Computed values

Within r²SCAN+D3(BJ), triclinic Na₂In₂AsP (space group No. 2) (remark: doubtful: it includes the strain energy of another functional's geometry) is found to have a ΔE_mix vs. C2/m NaInP and C2/m NaInAs of 0.901 meV atom⁻¹.